Computed values

When Mn at the Cu position in silver copper sulfide (Pnma) (25% Mn) is calculated with GGA-PBEsol (remark: doubtful: the moment doesn't fit the electron count, so bands are partly filled on this k-mesh), the net spin moment of the cell is 3.897 μB and the largest spin moment on one atom is 3.697 μB.
When a neutral Sb vacancy in iron antimonate (Cmmm) (24-atom cell) is calculated with r²SCAN, the net spin moment of the cell is 1 μB and the largest spin moment on one atom is 3.124 μB.